Computed values

We ran PBE0@PBE on the (0001) surface plane of β-silicon nitride (film thickness 7.3 Å) and found that its electron affinity is 3.05 eV. When Si3N4 (amorphous) is measured, the electron affinity is 2.1 eV. When the (11-20) surface plane of CoNiRu in P3m1, trigonal (film thickness 6.4 Å) is calculated with DFT (r2SCAN) (remark: doubtful), the net magnetic moment is 1.04 μB/atom. When the (11-20) surface plane of CGe2Si2Sn in P3m1, trigonal (film thickness 7.6 Å) is calculated with DFT (r2SCAN), the mean distance to the nearest neighbour is 2.161 Å, the distance between the film's outermost nuclei is 6.763 Å and the shortest distance between two atoms is 1.771 Å. We ran PBEsol0 on a sheet of BiS2Sc3Se2Te2 and found that its theoretical band gap is 2.11 eV. When a neutral Li interstitial defect in As2K4Zn in R-3m, rhombohedral (supercell size: 28 atoms, reference: pure elements) is calculated with DFT-PBEsol, the formation energy is 0.66 eV. We ran DFT-PBEsol on CGeSi in Imm2, orthorhombic and found that its density of states within about 0.2 eV of the Fermi level is 0.112 states/eV per atom. We ran DFT (r2SCAN) on the (11-20) surface plane of MoN3W2 in P-6m2, hexagonal (film thickness 7.1 Å) (remark: doubtful: it includes the strain energy of another functional's geometry) and found that its surface energy is 1.99 J/m2. When CrMo3N4 in P-6m2, hexagonal is calculated with PET-OMat-S (machine-learned potential), the lowest optical phonon at the zone centre (negative if imaginary) is 103.8 cm⁻¹. We ran DFT (r2SCAN) on Au5CuSn6 in R-3, rhombohedral and found that its formation energy is -0.11 eV/atom. When Mo2Nb2SSe7 in P3m1, trigonal is calculated with rev-vdW-DF2, the density of states within about 0.4 eV of the Fermi level is 0.392 states/eV per atom. When the (111) surface plane of Sn3Y in Pm-3m, cubic (film thickness 5.3 Å) is calculated with DFT (LDA), the surface energy is 0.70 J/m2. When the (11-20) surface plane of Li2NbO6Ta in R-3, rhombohedral (film thickness 5.2 Å) is calculated with DFT-PBEsol, the ionization energy is 6.91 eV. We ran DFT-PBEsol on CN3Nb2Ti2 in I4/mmm, tetragonal and found that its volume is 10.1 Å³/atom. When N-site F in C2Hf2NNb2P in I4/mmm, tetragonal (on 1 of 4 sublattice sites) is calculated with DFT (r2SCAN), the density of states within about 0.4 eV of the Fermi level is 0.411 states/eV per atom. When neutral interstitial O in MgO2Zn in P-4m2, tetragonal (32-atom host supercell) is calculated with DFT-PBE, the largest shift of a host atom is 0.775 Å. We ran r²SCAN+D3(BJ) on the (010) surface plane of silver(II,III) oxide in P2_1/c, monoclinic (film thickness 4.6 Å) (remark: doubtful: it includes the strain energy of another functional's geometry) and found that its surface energy is 1.31 J/m2.